DFT results

According to DFT-PBE, a substitutional gallium impurity at the tin site (Ga_Sn) in La2SnS5 (Pbam, No. 55) (1 in every 4 substituted) has a lattice constant a of 7.883 Å, a lattice constant b of 11.33 Å, a lattice constant c of 4.036 Å, a mean distance from the doped site to its 6 nearest neighbours of 2.545 Å and a change in volume per atom of -1.291 %.
At the DFT-PBEsol level, In3GaP3As (R3m, No. 160) shows a lattice constant a of 4.115 Å and a lattice constant c of 40.47 Å.
At the DFT-r2SCAN level, a substitutional mercury impurity at the silver site (Hg_Ag) in AgCd2CCl (Pm, No. 6) (1 in every 6 substituted) shows a lattice constant a of 4.422 Å, a lattice constant b of 4.657 Å, a lattice constant c of 4.549 Å and a change in volume per atom of 1.088 %.
According to DFT-PBEsol, a substitutional indium impurity at the germanium site (In_Ge) (next to 3 S and 3 Se) in Ge3SSeTe (P3m1, No. 156) (1 in every 12 substituted) has a lattice constant a of 3.953 Å, a lattice constant c of 10.02 Å, a mean distance from the doped site to its 6 nearest neighbours of 2.848 Å and a change in volume per atom of 0.846 %.
At the DFT-PBE level, RuPdSi2 (Pmn21, No. 31) shows a lattice constant a of 3.127 Å, a lattice constant b of 5.623 Å and a lattice constant c of 6.476 Å.
According to DFT-PBEsol, a substitutional tin impurity at the hafnium site (Sn_Hf) in HfZrTiN3 (P3m1, No. 156) (1 in every 4 substituted) has a lattice constant a of 3.157 Å, a lattice constant c of 7.669 Å, a mean distance from the doped site to its 6 nearest neighbours of 2.238 Å and a change in volume per atom of 1.592 %.
According to DFT-r2SCAN, a substitutional aluminum impurity at the silicon site (Al_Si) in ZrSiC2 (R3m, No. 160) (1 in every 7 substituted) has a lattice constant a of 3.331 Å, a lattice constant c of 16.84 Å, a mean distance from the doped site to its 4 nearest neighbours of 2.116 Å and a change in volume per atom of 1.032 %.
According to DFT-PBEsol, zinc-blende gallium arsenide (F-43m, No. 216) has a lattice constant a of 5.689 Å. In experiments on it, a = 5.654 Å (zinc blende, 300 K).
According to DFT-PBEsol, a substitutional oxygen impurity at the nitrogen site (O_N) (next to 4 Hf and 2 Zr) in ordered Hf0.5Zr0.5N (P4/mmm, No. 123) (1 in every 16 substituted) has a lattice constant a of 3.200 Å, a lattice constant c of 4.523 Å, a mean distance from the doped site to its 6 nearest neighbours of 2.348 Å and a change in volume per atom of 0.146 %.
According to DFT-r2SCAN, rock-salt ZrC (Fm-3m) has a lattice constant a of 4.711 Å, a density of 6.557 g/cm³, a mean distance to the nearest neighbour of 2.356 Å and a mean distance from Zr to its 6 nearest neighbours of 2.356 Å. When ZrC (Fm-3m) is measured, a = 4.68 Å (fcc) and the density is 6.63 g/cm³ (NaCl type, theoretical density).
According to DFT-PBEsol, Pb2SnSe3 (P-3m1, No. 164) has a lattice constant a of 4.260 Å and a lattice constant c of 10.47 Å.
At the DFT-PBEsol level, a substitutional phosphorus impurity at the nitrogen site (P_N) (next to 4 Ga) in Ga2AlN3 (I-4m2, No. 119) (1 in every 15 substituted) shows a lattice constant a of 3.201 Å, a lattice constant c of 13.49 Å, a mean distance from the doped site to its 4 nearest neighbours of 2.218 Å and a change in volume per atom of 4.109 %.
According to DFT-PBEsol, Se substituting for P (site 2 of 3) in In4Ga2P3As3 (P3m1) (1 in 9) has a lattice constant a of 4.156 Å, a lattice constant c of 20.29 Å, a mean distance from the doped site to its 4 nearest neighbours of 2.665 Å and a change in volume per atom of 1.341 %.
At the DFT-PBE level, NiCuAl2 (P4/mmm, No. 123) shows a lattice constant a of 2.926 Å, a lattice constant c of 5.915 Å, a density of 5.777 g/cm³, a mean distance to the nearest neighbour of 2.525 Å and a shortest distance between two atoms of 2.506 Å.
At the DFT-PBE level, Sc5InN6 (Cmmm, No. 65) shows a lattice constant a of 4.551 Å, a lattice constant b of 13.67 Å, a lattice constant c of 4.551 Å, a density of 4.968 g/cm³, a mean distance to the nearest neighbour of 2.244 Å and a shortest distance between two atoms of 2.193 Å.
According to DFT-PBE, MgTaNbO6 (P42nm, No. 102) has a lattice constant a of 4.772 Å and a lattice constant c of 9.236 Å.
According to DFT-PBE, a substitutional zinc impurity at the iron site (Zn_Fe) in calcite-type iron borate (R-3c, No. 167) (1 in every 8 substituted) has a lattice constant a of 4.658 Å, a lattice constant c of 14.67 Å, a mean distance from the doped site to its 6 nearest neighbours of 2.129 Å and a change in volume per atom of 0.087 %.
At the PBE+D3(BJ) level, CdI2-type MgBr2 (P-3m1) shows a lattice constant a of 3.814 Å, a lattice constant c of 6.263 Å, a density of 3.875 g/cm³, a mean distance to the nearest neighbour of 2.670 Å and a mean spacing of the layers of 6.263 Å. When it is measured, a = 3.82 Å (CdI2 type) and the density is 3.72 g/cm³ (given as specific gravity).
At the DFT-PBE level, a substitutional cadmium impurity at the aluminum site (Cd_Al) in ordered In0.5Al0.5P (P-4m2, No. 115) (1 in every 8 substituted) shows a lattice constant a of 4.064 Å, a lattice constant c of 5.752 Å, a mean distance from the doped site to its 4 nearest neighbours of 2.567 Å and a change in volume per atom of 1.390 %.
At the DFT-PBEsol level, V substituting for Ta in TaNbO5 (P21/m) (1 in 4) shows a lattice constant a of 3.830 Å, a lattice constant b of 7.588 Å, a lattice constant c of 6.848 Å, a mean distance from the doped site to its 6 nearest neighbours of 1.951 Å and a change in volume per atom of -1.879 %.
At the DFT-PBE level, ordered Hf0.5Zr0.5 (P-6m2, No. 187) shows a lattice constant a of 3.216 Å, a lattice constant c of 5.116 Å, a density of 9.771 g/cm³, a mean distance to the nearest neighbour of 3.161 Å and a shortest distance between two atoms of 3.161 Å.
According to DFT-PBEsol, a substitutional palladium impurity at the copper site (Pd_Cu) in copper gallium telluride (CuGaTe2) (R3m, No. 160) (1 in every 7 substituted) has a lattice constant a of 4.248 Å, a lattice constant c of 20.78 Å, a mean distance from the doped site to its 4 nearest neighbours of 2.582 Å and a change in volume per atom of 0.563 %.
At the DFT-PBE level, a substitutional lead impurity at the tin site (Pb_Sn) in Ti2CSn MAX phase (1 in every 8 substituted) shows a lattice constant a of 3.181 Å, a lattice constant c of 13.82 Å, a mean distance from the doped site to its 12 nearest neighbours of 3.089 Å and a change in volume per atom of 0.583 %.
According to DFT-PBEsol, ordered TiGe0.5Si1.5 (C2221, No. 20) has a lattice constant a of 8.276 Å, a lattice constant b of 8.562 Å, a lattice constant c of 4.816 Å, a density of 4.917 g/cm³, a mean distance to the nearest neighbour of 2.529 Å and a shortest distance between two atoms of 2.507 Å.